Computed values

| Crystal | Symmetry | System | Theory | Result |
|---|---|---|---|---|
| Al₂RuB₆ | R3̄m, no. 166 | ordering with R3̄m symmetry, 58% of pairs unlike | GGA-PBE | density of states N(E) averaged over approximately EF ± 0.4 eV 0.317 states/eV per atom; relative energy vs. the R3̄m ordering with 67% heteroatomic pairs 16.39 meV atom⁻¹ |
| Pb₂Si₆C₇Ge | P3m1, no. 156 | - | r²SCAN+rVV10 | density of states N(E) averaged over approximately EF ± 0.4 eV 0.123 states/eV per atom |